- Au1 Rh3 (P-6m2, #187): DFT (PBEsol) mean ρ_0 × λ over crystal directions 5.290 10⁻¹⁶ Ω m², resistivity–mean free path product in the basal plane 5.002 10⁻¹⁶ Ω m², ρ_0λ along c 5.980 10⁻¹⁶ Ω m², ν_H 0.363, isotropic aggregate V_P 4.892 km/s, polycrystalline transverse sound velocity 2.266 km/s
- Pd1 Ta2 (I4/mcm, #140): DFT (PBEsol) mean ρ_0 × λ over crystal directions 12.00 10⁻¹⁶ Ω m², resistivity–mean free path product in the basal plane 14.25 10⁻¹⁶ Ω m², ρ_0λ along c 9.115 10⁻¹⁶ Ω m², relative energy vs. the P4/nmm polymorph 156.4 meV/atom, ν_H 0.361, isotropic aggregate V_P 4.600 km/s
- Zr2In (I4/mmm): DFT (PBEsol) mean ρ_0 × λ over crystal directions 10.26 10⁻¹⁶ Ω m², resistivity–mean free path product in the basal plane 8.917 10⁻¹⁶ Ω m², ρ_0λ along c 14.70 10⁻¹⁶ Ω m², ν_H 0.338, isotropic aggregate V_P 4.444 km/s, polycrystalline transverse sound velocity 2.199 km/s
- Sc2IrAg (P4/mmm): DFT (PBEsol) mean ρ_0 × λ over crystal directions 12.03 10⁻¹⁶ Ω m², resistivity–mean free path product in the basal plane 14.00 10⁻¹⁶ Ω m², ρ_0λ along c 9.381 10⁻¹⁶ Ω m², ν_H 0.356, isotropic aggregate V_P 4.301 km/s, polycrystalline transverse sound velocity 2.034 km/s
- Cu1 Pd1 Zn2 (P4/mmm, #123): DFT (PBEsol) mean ρ_0 × λ over crystal directions 8.118 10⁻¹⁶ Ω m², resistivity–mean free path product in the basal plane 8.170 10⁻¹⁶ Ω m², ρ_0λ along c 8.017 10⁻¹⁶ Ω m², ν_H 0.400
- TaPt2Ni (I-4m2): DFT (PBEsol) mean ρ_0 × λ over crystal directions 15.27 10⁻¹⁶ Ω m², resistivity–mean free path product in the basal plane 16.46 10⁻¹⁶ Ω m², ρ_0λ along c 13.34 10⁻¹⁶ Ω m², ν_H 0.324, isotropic aggregate V_P 4.819 km/s, polycrystalline transverse sound velocity 2.457 km/s
- La2 Rh1 (P-3m1, #164): DFT (PBEsol) mean ρ_0 × λ over crystal directions 13.67 10⁻¹⁶ Ω m², resistivity–mean free path product in the basal plane 13.26 10⁻¹⁶ Ω m², ρ_0λ along c 14.59 10⁻¹⁶ Ω m², ν_H 0.281, isotropic aggregate V_P 2.483 km/s, polycrystalline transverse sound velocity 1.371 km/s
- Ba1 Zn3 (P4/mmm, #123): DFT (PBEsol) mean ρ_0 × λ over crystal directions 11.45 10⁻¹⁶ Ω m², resistivity–mean free path product in the basal plane 9.289 10⁻¹⁶ Ω m², ρ_0λ along c 21.41 10⁻¹⁶ Ω m², ν_H 0.394, isotropic aggregate V_P 2.699 km/s, polycrystalline transverse sound velocity 1.131 km/s
- Hf2WAg (P4/mmm): DFT (PBEsol) mean ρ_0 × λ over crystal directions 10.10 10⁻¹⁶ Ω m², resistivity–mean free path product in the basal plane 9.798 10⁻¹⁶ Ω m², ρ_0λ along c 10.77 10⁻¹⁶ Ω m², ν_H 0.336, isotropic aggregate V_P 3.868 km/s, polycrystalline transverse sound velocity 1.921 km/s
- Ag2 In1 Zn1 (I-4m2, #119): DFT (PBEsol) mean ρ_0 × λ over crystal directions 10.57 10⁻¹⁶ Ω m², resistivity–mean free path product in the basal plane 10.06 10⁻¹⁶ Ω m², ρ_0λ along c 11.79 10⁻¹⁶ Ω m², ν_H 0.398, isotropic aggregate V_P 3.542 km/s, polycrystalline transverse sound velocity 1.457 km/s
- Ag1 Ga1 V2 (P4/mmm, #123): DFT (PBEsol) mean ρ_0 × λ over crystal directions 8.328 10⁻¹⁶ Ω m², resistivity–mean free path product in the basal plane 6.869 10⁻¹⁶ Ω m², ρ_0λ along c 14.48 10⁻¹⁶ Ω m², ν_H 0.366
- Sn1 Ti2 Zn1 (I4/mmm, #139): DFT (PBEsol) mean ρ_0 × λ over crystal directions 11.54 10⁻¹⁶ Ω m², resistivity–mean free path product in the basal plane 10.37 10⁻¹⁶ Ω m², ρ_0λ along c 14.89 10⁻¹⁶ Ω m², ν_H 0.269, isotropic aggregate V_P 5.465 km/s, polycrystalline transverse sound velocity 3.073 km/s
- Pt1 Rh2 Ru1 (P4/mmm, #123): DFT (PBEsol) mean ρ_0 × λ over crystal directions 4.955 10⁻¹⁶ Ω m², resistivity–mean free path product in the basal plane 4.304 10⁻¹⁶ Ω m², ρ_0λ along c 7.104 10⁻¹⁶ Ω m², ν_H 0.266, isotropic aggregate V_P 5.938 km/s, polycrystalline transverse sound velocity 3.352 km/s
- β-nickel diarsenide: r2SCAN meta-GGA (remark: doubtful: two programs disagree under PBEsol) mean ρ_0 × λ over crystal directions 16.80 10⁻¹⁶ Ω m²
- Co1 Ru2 Ta1 (P4/mmm, #123): DFT (PBEsol) mean ρ_0 × λ over crystal directions 5.822 10⁻¹⁶ Ω m², resistivity–mean free path product in the basal plane 5.747 10⁻¹⁶ Ω m², ρ_0λ along c 5.977 10⁻¹⁶ Ω m², ν_H 0.295, isotropic aggregate V_P 5.919 km/s, polycrystalline transverse sound velocity 3.190 km/s
- Nb2PtAu (I4/mmm): DFT (PBEsol) mean ρ_0 × λ over crystal directions 8.363 10⁻¹⁶ Ω m², resistivity–mean free path product in the basal plane 7.587 10⁻¹⁶ Ω m², ρ_0λ along c 10.51 10⁻¹⁶ Ω m², ν_H 0.318, isotropic aggregate V_P 4.902 km/s, polycrystalline transverse sound velocity 2.532 km/s